Calculated properties

TPSS run on tetragonal Sr-Cd-Al compound Sr2CdAl7 [P-4m2, no. 115] finished: N(E) within ~0.4 eV of E_F = 0.247 states/eV per atom
r²SCAN+SOC run on trigonal yttrium scandium antimonide (YScSb2) [P-3m1, no. 164], neutral Sb(i), supercell size: 36 atoms finished: N(E) within ~0.4 eV of E_F = 0.250 states/eV per atom